DFT results

At the PBE0-D3(BJ)//ωB97X-D3(BJ) level, the gas-phase dissociation ZnEt2 → ZnEt + C2H5 (remark: not checked against measurements) shows a bond cleavage energy at 0 K of 2.66 eV.
At the CCSD(T)//ωB97X-D3(BJ) level, the gas-phase dissociation (SiMeCl2)2 → CH3SiCl2SiCl2 + CH3 (parent molecule: 1,1,2,2-tetrachloro-1,2-dimethyldisilane) (remark: not checked against measurements) shows a bond cleavage energy at 0 K of 3.85 eV.
According to CCSD(T)//ωB97X-D3(BJ), the reaction RhF2(g) → RhF(g) + F(g) (remark: not checked against measurements) has a bond cleavage energy at 0 K of 4.48 eV.
At the ωB97M-V//ωB97X-D3(BJ) level, the reaction GeH3F(g) → GeH2F(g) + H(g) (remark: not checked against measurements) shows a bond cleavage energy at 0 K of 3.53 eV.
According to PBE0-D3(BJ)//ωB97X-D3(BJ), the gas-phase dissociation Ga(C5Me5)Me2 → GaMe2 + C5Me5 (remark: not checked against measurements) has a bond cleavage energy at 0 K of 2.59 eV.
At the r2SCAN-D4//ωB97X-D3(BJ) level, the reaction GaHCl2(g) → GaHCl(g) + Cl(g) (remark: not checked against measurements) shows a bond cleavage energy at 0 K of 4.29 eV.
At the ωB97M-V//ωB97X-D3(BJ) level, the gas-phase dissociation TiF3(NMe2) → TiF2(NMe2) + F (remark: not checked against measurements) shows a bond cleavage energy at 0 K of 5.72 eV.
At the B2GP-PLYP-D3(BJ)//ωB97X-D3(BJ) level, the gas-phase dissociation BCl(OtBu) → BCl + OtBu (remark: not checked against measurements) shows a bond cleavage energy at 0 K of 4.37 eV.
At the CCSD(T)//ωB97X-D3(BJ) level, the gas-phase dissociation SiI(NMe2) → SiI + NMe2 (remark: not checked against measurements) shows a bond cleavage energy at 0 K of 3.94 eV.
According to PBE0-D3(BJ)//ωB97X-D3(BJ), Ru(C2H4)(CO)2(g) dissociating to Ru(CO)2(g) and C2H4(g) (remark: not checked against measurements) has a bond cleavage energy at 0 K of 1.66 eV.
According to ωB97M-V//ωB97X-D3(BJ), V(OH)3(g) dissociating to V(OH)2(g) and OH(g) (remark: not checked against measurements) has a bond cleavage energy at 0 K of 3.91 eV.
According to B2GP-PLYP-D3(BJ)//ωB97X-D3(BJ), the gas-phase dissociation SiCl2BrI → SiClBrI + Cl (remark: not checked against measurements) has a bond cleavage energy at 0 K of 4.40 eV.